When O2Si (low moganite, C2/c) is measured, the density is 2.62 g/cm³ (298 K, crystallographic).
Q: What does PBEsol give for O2Si (space group Pna21)?
A: The a-axis length is 5.092 Å, the b-axis length is 7.042 Å, the lattice parameter c is 5.039 Å, the mass density is 2.208 g/cm3, the average distance from each atom to its closest neighbor is 1.619 Å and the smallest first-neighbour distance of oxygen is 1.618 Å.